PBE0-D3(BJ)//ωB97X-D3(BJ) run on dissociative electron attachment to gas-phase AlCl2(NH3) producing AlCl2⁻ and NH3 (remark: not checked against measurements) finished: thermodynamic threshold energy at 0 K = -1.03 eV
rev-vdW-DF2 run on surface decomposition of SiF2I2* to SiFI2* + F* on the Si termination of NbSi2(10-12) (remark: a lower path, on which other bonds change too, may exist; DFT didn't follow the whole path) finished: Si-F bond length in the transition state (breaking bond) = 1.75 angstrom, imaginary frequency of the transition state (magnitude, rigid slab) = 36 cm^-1, net QTAIM charge on the adsorbate in the transition state = -0.42 e, zero-point vibrational energy correction to the forward reaction barrier = -0.03 eV
ωB97M-V//ωB97X-D3(BJ) run on the gas-phase dissociation SiHMe2⁻ → SiMe2 + H⁻ (remark: not checked against measurements) finished: dissociation energy at 0 K = 2.91 eV
PBEsol on r²SCAN geometries run on an extra Ru atom in hydrogenated amorphous silicon nitride (SiN:H) with 20% H, mean over cells' lowest sites (remark: not checked against measurements; the glass is a bond-switching model) finished: (+/2+) charge transition level above the VBM = 0.82 eV, (0/+) charge transition level above the VBM = 0.95 eV
HSE06+rVV10 on r²SCAN+rVV10 geometries run on isolated Ru atom on suspended pristine single-layer h-BN (remark: the same calculation in r2SCAN+rVV10 missed its lab check; the top is a crossing of two electronic states) finished: ETS (through-sheet penetration, free atom = 0) = 5.23 eV
GGA-PBEsol run on Al-doped anatase TiO2 with 2 Al substituting for Ti and 1 oxygen vacancy per 8 formula units, fully optimized lattice, most stable atomic arrangement found (remark: the same calculation in r2SCAN+rVV10 missed its lab check; a lower form of the rutile cell exists; the anatase cell is partly reconstructed; a lower form of the anatase cell exists; these methods wrongly put other TiO2 phases below rutile) finished: total-energy difference (this phase minus rutile) = -65.5 meV per formula unit
r²SCAN+rVV10 run on atomic N adsorbed on bare Cu2O(111), coverage 0.81 per nm² (remark: distant slab atoms move, so it may depend on the cell's size; the surface is metastable, as it has a lower form) finished: min. d(N–Cu), adsorbate N to surface Cu = 1.77 angstrom
harmonic transition-state theory on rev-vdW-DF2 run on reaction TiCpCl3* → TiCl3* + (Cp)* on Si-terminated C54-TiSi2(111) precovered with 8.8 Cl per nm², cell cross-section 1.36 nm^2 (remark: this method missed its lab check on clean surfaces' barriers; the surface itself rearranges; counts from the reactant's rearranged layer; the top may be too high, as its layer is in a higher form than the reactant's; the search may have missed a lower arrangement of the layer; may include a further rebuilding of the surface; a lower path may have been missed; only an estimate, as no saddle converged; may be too fast, as any rise to the separated fragments isn't counted) finished: log10 of the probability of reaction per impinging gas molecule at 300 °C, provided the layer does not block it = -31.5
PBE0-D3(BJ)//ωB97X-D3(BJ) run on dissociative electron capture by gaseous BH2(OH2) to form atomic hydrogen and BH(OH2)⁻ (a loose cluster of fragments) (remark: not checked against measurements; the neutral has a lower form) finished: thermodynamic threshold energy at 0 K = 0.19 eV
HSE06 on r²SCAN geometries run on amorphous oxide of Ga and Zn in the atomic ratio 1:2, O atom (of a hydroxyl; neighbours Zn at 1.93 Å (which has 4 O), Zn at 2.00 Å (4 O); H at 0.973 Å; 0.97 Å from the defect) at interstitial H (charge -1; as a hydroxyl; nearest metals Zn at 2.5 Å, Zn at 2.7 Å, Zn at 2.8 Å, Ga at 2.9 Å and Ga at 3.0 Å) (remark: such values missed their lab check; a learned potential made the glass; it may ionize in a larger cell; metals trap two of the electrons, and in HSE06 such forms are almost never as stable as charge +1; the sign means little, as η is near 1) finished: oxygen-17 quadrupolar coupling C_Q = 6.72 MHz, quadrupolar asymmetry parameter ηQ = 0.96
HSE06 ΔSCF on r²SCAN geometries run on beta-N4Si3 [P63/m], point defect V(N), charge +3, on the N site with 3 Si at 1.73 Å, atom: N with 3 Si at 1.66 to 1.77 Å, 2.8 Å from the defect (remark: such values missed their lab check) finished: N 1s BE shift referenced to the same crystallographic site in the pristine host = 2.18 eV, N 1s BE shift referenced to the mean over N sites in the pristine host = 2.28 eV
RPBE//r²SCAN+rVV10 run on F-covered amorphous Al2O3 (7.2 F atoms/nm²), reaction Al(CH3)3* → Al vacancy + Al(CH3)3(g) at a top Al atom (originally bonded to 2 O and 2 F), 1.11 nm^2 surface supercell (remark: not checked against measurements; a state may be metastable; one patch of a glass that a learned potential made; the surface is metastable, as it has a lower form) finished: E_des(etch product) = 0.02 eV